Calculated properties

crystal; symmetry; case; method; remark; result
TiN; Fm-3m, cubic; Ni dissolved, Δμi ≤ 0 and vacancy E_f ≥ 0 as the only bounds on the rich limits, no limits from other compounds; PBEsol on r2SCAN geometries; the same calculation in r2SCAN missed its lab check; "activation energy for N-vacancy-mediated diffusion at equilibrium under Ti-rich conditions, referenced to the most stable site 2.68 eV; equilibrium activation energy for diffusion by the N vacancy mechanism, relative to its most stable site (N-rich limit) 9.10 eV"
TaN; P-6m2, hexagonal; Co dissolved, Δμi ≤ 0 and vacancy E_f ≥ 0 as the only bounds on the rich limits, no limits from other compounds; optB86b-vdW on r2SCAN geometries; "the same calculation in r2SCAN missed its lab check; this route is in doubt"; "activation energy for N-vacancy-mediated diffusion at equilibrium under Ta-rich conditions, referenced to the most stable site 6.20 eV; equilibrium activation energy for diffusion by the N vacancy mechanism, relative to its most stable site (N-rich limit) 14.21 eV"
ZrN; Fm-3m, cubic; Ru dissolved, Δμi ≤ 0 and vacancy E_f ≥ 0 as the only bounds on the rich limits, no limits from other compounds; PBEsol on r2SCAN geometries; the same calculation in r2SCAN missed its lab check; "activation energy for N-vacancy-mediated diffusion at equilibrium under Zr-rich conditions, referenced to the most stable site 3.05 eV; equilibrium activation energy for diffusion by the N vacancy mechanism, relative to its most stable site (N-rich limit) 11.11 eV"